We ran DFT-r2SCAN on TaNb$_3$AsBi$_3$ in Pmm2 (-1.2% uniaxial strain along [010]) and found that its near-Fermi-level density of states (DOS, window half-width ≈ 0.2 eV) is 0.254 states/eV per atom, its strain energy is 1.044 meV atom⁻¹ and its stress along the uniaxial loading direction (positive for tension) is -1.310 GPa.